Within r²SCAN ΔSCF on r²SCAN+rVV10 geometries, a surface Zn atom (bonded to 3 O, and to N of the adsorbate; 1.3 Å below the adsorbate-free surface's top heavy atom) beside reacted trisilylamine (split into H8NSi3 (on O and Zn) and H (on Zn)) on hydroxylated wurtzite ZnO(0001), with 5.6 bridging OH per nm² (coverage 0.92 per nm²) (remark: its lab check passed, but had no case like this; the slab has an unscreened polarization field; other products may be lower) is found to have a core-hole screening contribution to the Zn 2p3/2 BE shift relative to the substrate signal of 0.00 eV.